formula  space group  case  functional  ionization potential [eV]
monoclinic ZrO2  P21/c  (010) surface, 7.9 Å film  DFT (LDA)  4.08
indium monoselenide  #160  freestanding sheet, 2L  DFT (LDA)  5.77